DFT results

compound & space group & method & result \\
\hline
plutonium disulfide (PuS2) & #129 & r²SCAN & R at λ = 450 nm 27 %; R at λ = 550 nm 39 %; R at λ = 633 nm 48 %; R at λ = 650 nm 50 % \\
L12 TiRh3 & - & r²SCAN & Fermi-level DOS projected onto Ti 3d orbitals (per eV per Ti atom) 0.79; Fermi-level DOS projected onto Rh 4d orbitals (per eV per Rh atom) 0.64 \\
BaIn2Sn4 & #65 & r²SCAN & d_NN(In–In) 2.88 Å; NN In–Sn separation 3.03 Å; d_NN(Sn–Sn) 3.03 Å; NN Ba–Sn separation 3.63 Å \\
Na2TiOS2 & P21/c & r²SCAN & principal component of the electric field gradient at the titanium site -2.78 ×10²¹ V/m²; quadrupole asymmetry parameter for titanium 0.47; magnitude of C_Q(Ti) 16.6 MHz; Ti NQR frequency ν_NQR (highest line) 3.47 MHz; principal component of the electric field gradient at the oxygen site 0.79 ×10²¹ V/m²; quadrupole asymmetry parameter for oxygen 0.94 \\
La4O2Se3 & #12 & r²SCAN & ΔE_f -2.80 eV atom⁻¹ \\
Ho5CoSb2 & #62 & r2SCAN+rVV10 & Fermi-level DOS projected onto Ho 5d orbitals (per eV per Ho atom) 0.64; Fermi-level DOS projected onto Co 3d orbitals (per eV per Co atom) 0.30; Fermi-level DOS projected onto Sb 5s orbitals (per eV per Sb atom) 0.006; Fermi-level DOS projected onto Sb 5p orbitals (per eV per Sb atom) 0.088 \\
tantalum trialuminide (TaAl3) & #139 & r²SCAN & average Ta Bader charge -1.19 e; average Al Bader charge 0.40 e \\
CaRu2 & #194 & r²SCAN & V/N 17.6 Å³ per atom \\
VBSe3 & #148 & r2SCAN+rVV10 & bulk modulus B 48 GPa \\
C12H16N2O12 & #2 & r2SCAN+rVV10 & electron effective mass along the a axis 2.1 mₑ; effective electron mass along a direction 2° from [010] 29 mₑ \\
tantalum tetratelluride (TaTe4) & #124 & r2SCAN+rVV10 & imaginary part of the interband dielectric function at 3 eV 14; imaginary part of the interband dielectric function at 5 eV 9.3 \\
MnFe3Co8Ga4 & #166 & r²SCAN & stiffness matrix element C11 371 GPa; stiffness matrix element C12 128 GPa; stiffness matrix element C13 94.6 GPa; stiffness matrix element C33 406 GPa; stiffness matrix element C44 88.9 GPa; stiffness matrix element C14 44.5 GPa \\
C15H11NS & #36 & r2SCAN+rVV10 & E_above_hull 261 meV/atom; cohesive energy of the solid 5.22 eV atom⁻¹; density ρ 1.43 g cm⁻³ \\
Ca3Ni8Ga & R3m & r²SCAN & D(E_F) 0.55 per eV per atom \\
BiMgPtO6 & #102 & r²SCAN & NN Pt–O separation 1.94 Å; NN Mg–O separation 2.04 Å; NN Bi–O separation 2.10 Å \\
Ca3GaGe3 & Imm2 & r²SCAN & ΔE_f -0.67 eV atom⁻¹ \\